formula	symmetry	case	method	result
Zn5Se4Te	R3m	-	LDA	heat of formation -0.61 eV/atom
Y2SiGeO7	P21/m	-	r²SCAN	static εr 9.6
yttrium digermanate	C2/m	+1% biaxial strain in the (001) plane	PBEsol	total energy per atom referenced to zero strain 1.359 meV atom⁻¹; half-trace of the in-plane stress tensor (compression negative) 1.705 GPa
Rb4SeS5	Cm	-	r²SCAN	crystal density 3.108 g/cm³; average nearest-neighbor distance ⟨dNN⟩ 2.631 Å; lattice parameter a 10.54 Å; lattice parameter b 7.548 Å; c lattice constant 7.805 Å; lattice parameter β (conventional cell) 90.52 degrees
Ca2SrSn2O7	I4/mmm	-	r²SCAN	heat of formation -2.53 eV/atom
potassium lithium sulphate	F-43m	-	PBEsol	bulk modulus K 43 GPa
ZnSnSe3	R-3	-	PBEsol	arithmetic mean of the Voigt and Reuss shear moduli 14.09 GPa; VRH-averaged elastic modulus E 36.81 GPa; elastic modulus C11 107.9 GPa; elastic modulus C12 41.80 GPa; elastic modulus C13 13.45 GPa
silver gallium ditelluride	P1	-	r²SCAN	frequency of the highest optical mode at Γ in the computed cell 241.8 1/cm
Sr2PdCuN	P4/mmm	-	PBEsol	DOS near EF (about ±0.2 eV) 0.268 states/eV per atom; arithmetic mean of the Voigt and Reuss shear moduli 37.26 GPa; VRH-averaged elastic modulus E 94.73 GPa; elastic modulus C11 124.5 GPa; elastic modulus C12 30.78 GPa; elastic modulus C13 31.39 GPa
monoclinic aluminum orthoniobate	-	-	r2SCAN+D3(BJ)-ATM	heat of formation -3.10 eV/atom
Cu3TaS3Te	R3m	+1.12% shear strain between [0001] and [1-100]	HSE06	lowest optical-branch frequency at the BZ center (negative for an imaginary mode) 75.11 1/cm
Sr3PbO4	Amm2	-	evGW0@r2SCAN	calculated energy gap 2.94 eV
Mo6AlGe	Pm-3	-	r2SCAN+rVV10	DOS near EF (about ±0.2 eV) 0.456 states/eV per atom
Ga3BP4	P-4m2	+1.5% biaxial strain in the (001) plane	MACE-MPA-0+D3(BJ) (machine-learned potential)	total energy per atom referenced to zero strain 2.770 meV atom⁻¹; half-trace of the in-plane stress tensor (compression negative) 1.663 GPa
InAlAsBi	P2221	on the lattice of InAlAsSb	PBEsol	lowest optical-branch frequency at the BZ center (negative for an imaginary mode) 15.29 1/cm
alpha-anhydrous cadmium sulfate	-	at 4 GPa	M06-SX	calculated Eg (direct) 6.494 eV